sapphire (Al$_2$O$_3$), interstitial platinum (Pt$_{\mathrm{i}}$), charge +1, spin 1/2, about C1 symmetry, nucleus: Pt with 5 O at 2.02 to 2.31 Å and 1 Al at 2.19 Å, part of the defect and with the most spin by r2SCAN on HSE06 geometries (remark: transition-metal guests' couplings missed their lab check; the orbital term is left out, and may be large; in a test radical the isotropic part was over 25% off the all-electron value) -> axial ¹⁹⁵Pt hyperfine coupling b (A∥ = a + 2b) -277 MHz
gallium nitride (GaN), interstitial platinum (Pt$_{\mathrm{i}}$), charge +3, spin 1/2, about C1 symmetry, nucleus: Pt with 6 N at 2.05 to 2.40 Å and 4 Ga at 2.40 to 2.71 Å, part of the defect and with the most spin by r2SCAN on HSE06 geometries (remark: transition-metal guests' couplings missed their lab check; this charge is never the stable one; the orbital term is left out, and may be large; in a test radical the isotropic part was over 25% off the all-electron value) -> axial ¹⁹⁵Pt hyperfine coupling b (A∥ = a + 2b) 141 MHz